Simulation summary

## Sc2N (#186), (11-20)-plane biaxial strain: +1.2%
r²SCAN+D3(BJ)-ATM results
volume: 16.2 Å³ per atom